Calculated properties

DFT-r2SCAN run on V2Ru intermetallic in I4/mmm, no. 139 finished: absolute value of eQV_zz/h at the ruthenium nucleus = 21.4 MHz, highest Ru NQR frequency = 6.41 MHz
r2SCAN+rVV10 run on Mg2GeBi in R3m, no. 160 finished: absolute value of eQV_zz/h at the bismuth nucleus = 292 MHz, highest Bi NQR frequency = 48.6 MHz
r2SCAN+U run on terbium chromium oxide TbCrO4 in I4122, no. 98 finished: absolute value of eQV_zz/h at the oxygen nucleus = 2.65 MHz, highest O NQR frequency = 0.707 MHz
r2SCAN+rVV10 run on sodium strontium cerium bromide Na2SrCeBr8 in P2/m, no. 10 finished: absolute value of eQV_zz/h at the strontium nucleus = 59.4 MHz, highest Sr NQR frequency = 9.74 MHz
r2SCAN+rVV10 run on Sr3CaSb2S in Immm finished: absolute value of eQV_zz/h at the antimony nucleus = 133 MHz, highest Sb NQR frequency = 35.7 MHz, Vzz at the S nucleus = 3.87 ×10²¹ V/m², η of the EFG at S = 0.79, absolute value of eQV_zz/h at the sulfur nucleus = 6.50 MHz, highest S NQR frequency = 3.57 MHz
DFT-r2SCAN run on CrIr2Pd intermetallic in R-3m, no. 166 finished: absolute value of eQV_zz/h at the palladium nucleus = 19.0 MHz, highest Pd NQR frequency = 5.61 MHz
r2SCAN+U run on nickel cobalt tin fluoride NiCoSnF6 in P312, no. 149 finished: absolute value of eQV_zz/h at the cobalt nucleus = 98.0 MHz, highest Co NQR frequency = 21.0 MHz, Vzz at the Sn nucleus = -2.34 ×10²¹ V/m², η of the EFG at Sn = 0.00, Vzz at the F nucleus = -6.89 ×10²¹ V/m², η of the EFG at F = 0.21
r2SCAN+rVV10 run on C18H26CuN4O8S2 in P-1, no. 2 finished: absolute value of eQV_zz/h at the sulfur nucleus = 2.23 MHz, highest S NQR frequency = 1.20 MHz
DFT-r2SCAN run on Ca2CuAl2 in Immm finished: absolute value of eQV_zz/h at the copper nucleus = 10.8 MHz, highest Cu NQR frequency = 5.98 MHz, Vzz at the Al nucleus = -1.56 ×10²¹ V/m², η of the EFG at Al = 0.13, absolute value of eQV_zz/h at the aluminum nucleus = 5.54 MHz, highest Al NQR frequency = 1.66 MHz
r2SCAN+rVV10 run on CrSbS4 in C2/m, no. 12 finished: absolute value of eQV_zz/h at the antimony nucleus = 96.6 MHz, highest Sb NQR frequency = 28.7 MHz
r2SCAN+rVV10 run on BaCaMgSe3 in Cmcm finished: absolute value of eQV_zz/h at the calcium nucleus = 0.263 MHz, highest Ca NQR frequency = 0.051 MHz, Vzz at the Mg nucleus = -0.84 ×10²¹ V/m², η of the EFG at Mg = 0.42, absolute value of eQV_zz/h at the magnesium nucleus = 4.04 MHz, highest Mg NQR frequency = 1.18 MHz
r2SCAN+rVV10 run on cesium potassium gold arsenide CsK2Au3As2 in R-3m, no. 166 finished: absolute value of eQV_zz/h at the potassium nucleus = 1.15 MHz, highest K NQR frequency = 0.575 MHz, Vzz at the As nucleus = 0.97 ×10²¹ V/m², η of the EFG at As = 0.00, absolute value of eQV_zz/h at the arsenic nucleus = 7.31 MHz, highest As NQR frequency = 3.66 MHz
DFT-r2SCAN run on norsethite BaMg(CO3)2 in R-3c, no. 167 finished: absolute value of eQV_zz/h at the magnesium nucleus = 0.784 MHz, highest Mg NQR frequency = 0.235 MHz, Vzz at the C nucleus = 3.10 ×10²¹ V/m², η of the EFG at C = 0.00, Vzz at the O nucleus = 12.2 ×10²¹ V/m², η of the EFG at O = 1
r2SCAN+rVV10 run on C15H14BrNO4 in P1, no. 1 finished: absolute value of eQV_zz/h at the bromine nucleus = 540 MHz, highest Br NQR frequency = 270 MHz
r2SCAN+rVV10 run on C6H2O2Br4 in P21/c finished: absolute value of eQV_zz/h at the oxygen nucleus = 9.77 MHz, highest O NQR frequency = 2.66 MHz
DFT-r2SCAN run on ZrZn intermetallic in Pnma, no. 62 finished: absolute value of eQV_zz/h at the zinc nucleus = 13.0 MHz, highest Zn NQR frequency = 3.86 MHz
DFT-r2SCAN run on Ti2TaNb intermetallic in Cmcm, no. 63 finished: absolute value of eQV_zz/h at the tantalum nucleus = 119 MHz, highest Ta NQR frequency = 25.3 MHz, Vzz at the Nb nucleus = 4.23 ×10²¹ V/m², η of the EFG at Nb = 0.79, absolute value of eQV_zz/h at the niobium nucleus = 32.7 MHz, highest Nb NQR frequency = 5.17 MHz
r2SCAN+U run on BaCaFeF7 in P21/c finished: absolute value of eQV_zz/h at the calcium nucleus = 2.48 MHz, highest Ca NQR frequency = 0.520 MHz, Vzz at the Fe nucleus = -2.70 ×10²¹ V/m², η of the EFG at Fe = 0.96
DFT-r2SCAN run on europium iridium boride EuIr2B2 in Fddd, no. 70 finished: absolute value of eQV_zz/h at the boron nucleus = 1.22 MHz, highest B NQR frequency = 0.700 MHz
DFT-r2SCAN run on sodium aluminum chromium oxide NaAlCr2O8 in C2/m, no. 12 finished: absolute value of eQV_zz/h at the aluminum nucleus = 0.656 MHz, highest Al NQR frequency = 0.185 MHz, Vzz at the Cr nucleus = 1.38 ×10²¹ V/m², η of the EFG at Cr = 0.29, absolute value of eQV_zz/h at the chromium nucleus = 5.02 MHz, highest Cr NQR frequency = 2.54 MHz
DFT-r2SCAN run on LaCo4Ga8 intermetallic in I4/mmm, no. 139 finished: absolute value of eQV_zz/h at the cobalt nucleus = 14.8 MHz, highest Co NQR frequency = 3.11 MHz
r2SCAN+rVV10 run on barium strontium europium chloride BaSr2Eu2Cl10 in I4/mmm, no. 139 finished: absolute value of eQV_zz/h at the strontium nucleus = 1.18 MHz, highest Sr NQR frequency = 0.197 MHz, Vzz at the Eu nucleus = 0.88 ×10²¹ V/m², η of the EFG at Eu = 0.00, absolute value of eQV_zz/h at the europium nucleus = 19.3 MHz, highest Eu NQR frequency = 5.78 MHz
DFT-r2SCAN run on Zr6MnGa2 intermetallic in P-62m, no. 189 finished: absolute value of eQV_zz/h at the gallium nucleus = 35.8 MHz, highest Ga NQR frequency = 17.9 MHz
DFT-r2SCAN run on Hf4Pd7Ga6 intermetallic in Im-3m, no. 229 finished: absolute value of eQV_zz/h at the gallium nucleus = 8.12 MHz, highest Ga NQR frequency = 4.06 MHz
DFT-r2SCAN run on MgTiAuIn in P4mm finished: absolute value of eQV_zz/h at the titanium nucleus = 8.07 MHz, highest Ti NQR frequency = 1.73 MHz, Vzz at the In nucleus = -6.06 ×10²¹ V/m², η of the EFG at In = 0.15, absolute value of eQV_zz/h at the indium nucleus = 113 MHz, highest In NQR frequency = 18.8 MHz
r2SCAN+rVV10 run on cesium rubidium bismuth arsenide Cs4Rb2BiAs in P-6m2, no. 187 finished: absolute value of eQV_zz/h at the arsenic nucleus = 10.2 MHz, highest As NQR frequency = 5.11 MHz
r2SCAN+rVV10 run on rubidium lanthanum zinc sulfide RbLaZnS3 in Cmcm, no. 63 finished: absolute value of eQV_zz/h at the lanthanum nucleus = 41.3 MHz, highest La NQR frequency = 8.82 MHz, Vzz at the Zn nucleus = -5.51 ×10²¹ V/m², η of the EFG at Zn = 0.07, absolute value of eQV_zz/h at the zinc nucleus = 16.3 MHz, highest Zn NQR frequency = 4.87 MHz
DFT-r2SCAN run on nickel zinc gallium boride Ni5Zn2GaB2 in P4/mbm, no. 127 finished: absolute value of eQV_zz/h at the gallium nucleus = 9.10 MHz, highest Ga NQR frequency = 4.55 MHz, Vzz at the B nucleus = -0.66 ×10²¹ V/m², η of the EFG at B = 0.62, absolute value of eQV_zz/h at the boron nucleus = 0.650 MHz, highest B NQR frequency = 0.345 MHz
r2SCAN+U+rVV10 run on C10H24CoN2O16S2 in P-1, no. 2 finished: absolute value of eQV_zz/h at the cobalt nucleus = 87.4 MHz, highest Co NQR frequency = 16.7 MHz, Vzz at the S nucleus = -0.77 ×10²¹ V/m², η of the EFG at S = 0.84, absolute value of eQV_zz/h at the sulfur nucleus = 1.29 MHz, highest S NQR frequency = 0.715 MHz
DFT-r2SCAN run on MgCu4Zn8 intermetallic in I4/m, no. 87 finished: absolute value of eQV_zz/h at the copper nucleus = 5.78 MHz, highest Cu NQR frequency = 3.12 MHz
DFT-r2SCAN run on HfZr2Ir2In3 intermetallic in Amm2, no. 38 finished: absolute value of eQV_zz/h at the zirconium nucleus = 45.1 MHz, highest Zr NQR frequency = 13.3 MHz
DFT-r2SCAN run on NbZnGa2 intermetallic in P4/mmm, no. 123 finished: absolute value of eQV_zz/h at the zinc nucleus = 12.5 MHz, highest Zn NQR frequency = 3.76 MHz, Vzz at the Ga nucleus = 7.34 ×10²¹ V/m², η of the EFG at Ga = 0.41, absolute value of eQV_zz/h at the gallium nucleus = 30.4 MHz, highest Ga NQR frequency = 15.6 MHz